DFT results

amorphous phase of In-Ga-Zn-O with 10:1:1 cation stoichiometry, O atom (bonded to 2 In and 2 Zn; 2.75 Å from the defect) at interstitial H (charge -1; as H on metal; nearest metals In at 1.9 Å, In at 1.9 Å, In at 2.4 Å, Zn at 2.7 Å and In at 3.0 Å) / HSE06 on r2SCAN geometries (remark: such values missed their lab check; a learned potential made the glass; usually not the lowest form at this charge) / ¹⁷O NMR quadrupolar coupling parameter C_Q 1.65 MHz
O-covered Ir(111) (0.25 ML, fcc sites, 2×2), surface Ir atom (bonded to H and 9 Ir, and to Si of the adsorbate; 1.1 Å below the adsorbate-free surface's top heavy atom; one of 2 alike) beside reacted SiH3Cl (split into ClSi (on Ir and O), 2 × H (on Ir) and OH (with O from the slab, with no bond to the surface)), coverage 0.98 per nm² / r2SCAN+rVV10 (remark: other products may be lower) / Ir–H bond length 1.60 angstrom / shortest Ir–Ir bond 2.71 angstrom / longest Ir–Ir bond length 2.82 angstrom / Ir–Si(ads) bond length 2.35 angstrom
Rh(CH2CHCH2)(CH2CHCH)* dissociation into Rh(CH2CHCH2)* and CH2CHCH* on Rh(111) / harmonic transition-state theory on optB88-vdW//rev-vdW-DF2 (remark: the same calculation in rev-vdW-DF2 missed its lab check on barriers; the saddle has no imaginary mode on a rigid slab) / log10 k_fwd (s⁻¹) at 200 °C 8.8 / log10 k_fwd (s⁻¹) at 300 °C 9.6 / log10 k_fwd (s⁻¹) at 400 °C 10.2 / log10 of the backward rate constant in site⁻¹ s⁻¹ at 300 °C and unit coverages 12.3
a-InGaZnO4 (cooling rate 3 K/ps), 11 O atoms (those within 4 Å of the defect) at an O vacancy (charge 0; the missing O was bonded to 1 In, 1 Ga and 2 Zn; nearest metals Ga at 1.7 Å, Zn at 1.7 Å, In at 2.6 Å, Zn at 2.8 Å and Ga at 3.7 Å) / r2SCAN (remark: not checked against measurements; a learned potential made the glass) / average initial-state O 1s BE shift vs. the same atoms in the defect-free cell -0.07 eV
monoclinic HfO2 (P21/c), interstitial W, charge +1, spin 1/2, about C1 symmetry, nucleus: W with 6 O at 2.09 to 2.21 Å and 4 Hf at 2.59 to 2.84 Å, part of the defect and with the most spin / HSE06 (remark: transition-metal guests' couplings missed their lab check; much of the isotropic part may be the PAW potential's error; the PAW potential made test molecules' isotropic parts too large; the orbital term is left out, and may be large; the isotropic part lacks core polarization; in a test radical the isotropic part was over 25% off the all-electron value) / principal ¹⁸³W hyperfine coupling constant (smallest in magnitude) 221 MHz / tungsten-183 principal hyperfine parameter (middle by magnitude) 239 MHz / largest-magnitude ¹⁸³W HFC principal component 270 MHz
a free-standing (11-20) film of 6 cation layers cut from α (corundum, R-3c) Al2O3, indexed on a 4.8 × 4.8 × 13.0 Å cell, with 2 HCl taken up on each face per 36 Å² cell / r2SCAN+rVV10 (remark: not checked against measurements) / distance between cation planes 1 and 2, counting inward from the surface (average of top and bottom faces) 2.394 angstrom / distance between cation planes 2 and 3, counting inward from the surface (average of top and bottom faces) 2.377 angstrom / distance between cation planes 3 and 4, counting inward from the surface (average of top and bottom faces) 2.376 angstrom
gas-phase reaction WF6 + SiH(OSiH3)3 → W(Si(OSiH3)3)F5 + HF, second reactant: a molecular model of a hydride; surface modeled: silica / PW6B95-D3(BJ)//ωB97X-D3(BJ) (remark: not checked against measurements) / enthalpy of reaction at 298 K 138.8 kJ/mol
wurtzite ZnO (P63mc), Cu on Zn's site next to Li on Zn's site, in its lowest form at each charge / DD-r2SCAN (remark: not checked against measurements) / (−1/0) charge transition level above the VBM 1.09 eV / pressure dependence of the (0/-1) level above EV, d(ET − EV)/dP 0 meV/GPa / pressure derivative of the (0/-1) level depth below the conduction-band minimum 16 meV/GPa
wz-Al0.75Sc0.25N with a cation-site La concentration of 8.33%, stress-free, one quasi-random Al32Sc12La4N48 cell / r2SCAN+rVV10 (remark: not checked against measurements) / a-axis length 3.292 angstrom / c-axis length 5.093 angstrom
Si dangling bond (Si_2Ge≡Si•) near the interface between nitrided SiO2 and Si0.75Ge0.25(110) strained to the Si lattice, 1.0 Å into the Si0.75Ge0.25 from interface 2 / HSE06 (remark: one site in one model; one charge is only metastable; this method failed its lab check on Si and SiC) / vertical transition level relative to the valence band maximum of Si0.75Ge0.25, q = +1 → 0 0.15 eV / Franck-Condon relaxation energy in charge state 0 after the vertical transition from +1 0.28 eV / ΔQ = (Σ mi ΔR_i²)^½ between charge states +1 and 0 2.6 amu^½ Å
amorphous oxide of In and Ga in the atomic ratio 1:1, O atom (bonded to 1 In and 2 Ga; 3.09 Å from the defect) at interstitial H (charge +1; as a hydroxyl; nearest metals Ga at 2.4 Å, In at 2.7 Å, Ga at 2.8 Å, In at 2.9 Å and In at 3.1 Å) / r2SCAN (remark: such values missed their lab check; a learned potential made the glass; includes a lasting rearrangement of the glass) / ¹⁷O NMR quadrupolar coupling parameter C_Q 5.55 MHz / electric-field-gradient (EFG) asymmetry η 0.58
Al(acac)Cl* → Al(acac)* + Cl* on the Al/Ni-terminated NiAl(110) surface, acac: acetylacetonate / harmonic transition-state theory on RPBE//rev-vdW-DF2 / log10 k_fwd (s⁻¹) at 200 °C 7.0 / log10 k_fwd (s⁻¹) at 300 °C 8.2 / log10 k_fwd (s⁻¹) at 400 °C 9.0 / log10 of the backward rate constant in site⁻¹ s⁻¹ at 300 °C and unit coverages 13.1
amorphous phase of In-Ga-Zn-O with 4:2:3 cation stoichiometry, Zn atom (bonded to 5 O; 3.54 Å from the defect) at interstitial H (charge +1; as a hydroxyl; nearest metals In at 2.6 Å, In at 2.7 Å, Zn at 2.9 Å, In at 3.2 Å and In at 3.3 Å) / HSE06 on r2SCAN geometries (remark: such values missed their lab check; a learned potential made the glass) / ⁶⁷Zn quadrupole coupling C_Q (eQV_zz/h) 22.2 MHz
gas-phase dissociation AuCl(C2H4)⁻ → Au(C2H4)⁻ (as loosely held pieces) + Cl / ωB97M-V//ωB97X-D3(BJ) (remark: not checked against measurements; unsure, as CCSD(T) disagrees) / dissociation energy (T = 0 K) 3.68 eV
the reaction acac* + NH3* → Hacac* + NH2* on Mo(110), Hacac: acetylacetone (enol), acac: acetylacetonate / harmonic transition-state theory on r2SCAN+rVV10//rev-vdW-DF2 (remark: the same calculation in rev-vdW-DF2 missed its lab check on barriers; the barrier may be too low, as DFT didn't follow the whole path) / log10(kf/s⁻¹) at 200 °C, per site at unit coverages 1.4 / log10(kf/s⁻¹) at 300 °C, per site at unit coverages 3.2 / log10(kf/s⁻¹) at 400 °C, per site at unit coverages 4.4 / log10 of the backward rate constant in site⁻¹ s⁻¹ at 300 °C and unit coverages 7.7
gas-phase dissociative electron attachment e⁻ + Mo(NtBu)Br2 → MoBr2 + NtBu⁻ / ωB97M-V//ωB97X-D3(BJ) (remark: not checked against measurements) / thermodynamic threshold (T = 0 K) 4.51 eV
Mo_i (intralayer) in free-standing monolayer 2H-MoTe2 / r2SCAN+rVV10 (remark: such values missed their lab check) / (+1/+2) charge transition level above the VBM -0.37 eV / (+1/+2) charge transition level below the CBM 1.54 eV / ε(+2/+1) − E_vac -5.44 eV / (0/+1) charge transition level above the VBM 0.26 eV / (0/+1) charge transition level below the CBM 0.92 eV / ε(+1/0) − E_vac -4.82 eV
cubic diamond (C), nearest-neighbor B_C–Al_C pair, in its lowest form at each charge / r2SCAN (remark: one charge would lose its carrier to a band) / (0/+1) charge transition level above the VBM -0.26 eV / pressure dependence of the (+1/0) level above EV, d(ET − EV)/dP 1 meV/GPa / pressure derivative of the (+1/0) level depth below the conduction-band minimum 4 meV/GPa
non-crystalline Si3N4 with 4.3 surface NH2 and 4.3 surface NH per square nanometer, reaction SiH2I2 → SiH2I* + I*, 1.16 nm² cell / HSE06-D3(BJ)//r2SCAN+rVV10 (remark: r2SCAN+rVV10 missed its lab check on barriers; its edge-sharing tetrahedra may be unusually reactive; one patch of a glass that a learned potential made; the slab has a lower form) / ETS − E(separated reactants) -0.35 eV
*CH3CHCHCH2 → *CH2CHCHCH2 + *H over Ru(0001) / RPBE//rev-vdW-DF2 / Ea from the adsorbed reactant 0.47 eV
the gas-phase dissociative ionization e⁻ + SeH(NHMe) → SeH + NHMe⁺ (rearranged) + 2 e⁻ / ωB97M-V//ωB97X-D3(BJ) (remark: not checked against measurements) / thermodynamic threshold (T = 0 K) 8.10 eV
Rh self-diffusion along the coincidence interface of Rh(111) with N-terminated wurtzite AlN(000-1), matched at 4:3 surface cells, rotated by 30°, AlN strained by -0.1% and -0.1% / PBEsol (remark: the same calculation in r2SCAN missed its lab check; an idealized interface; may depend on the cell's width) / Q = E_f + Em along [-101] (E_f = 0 if no defect must form) 2.36 eV / Q = E_f + Em along [1-21] (E_f = 0 if no defect must form) 2.36 eV / change in diffusion activation energy from bulk to boundary (direction of lowest activation energy) -1.72 eV
amorphous oxide of In and Zn in the atomic ratio 1:2, O atom (neighbours Zn at 2.04 Å (which has 4 O), In at 2.13 Å (4 O), In at 2.22 Å (6 O), In at 2.31 Å (6 O); 2.98 Å from the defect) at an O vacancy (charge +1; the missing O was bonded to 4 In; nearest metals In at 1.9 Å, In at 2.1 Å, In at 2.5 Å, Zn at 2.9 Å and In at 2.9 Å) / HSE06 on r2SCAN geometries (remark: not checked against measurements; a learned potential made the glass; it may ionize in a larger cell; this form is never the stable one in HSE06) / Fermi contact coupling A_iso of ¹⁷O -67.2 MHz / ¹⁷O hyperfine coupling Axx (smallest-magnitude principal value) -53.5 MHz / intermediate-magnitude principal value of the ¹⁷O hyperfine tensor -54.2 MHz / ¹⁷O HFC tensor principal value of greatest magnitude -93.9 MHz
SiCl3I on Si-terminated MnP-type RhSi(011), axes b < a < c / rev-vdW-DF2 (remark: this method missed its lab check on binding energies) / free energy of adsorption with harmonic vibrational contributions at 200 °C and 10 Pa 0.60 eV / free energy of adsorption with harmonic vibrational contributions at 300 °C and 10 Pa 0.85 eV / free energy of adsorption with harmonic vibrational contributions at 400 °C and 10 Pa 1.09 eV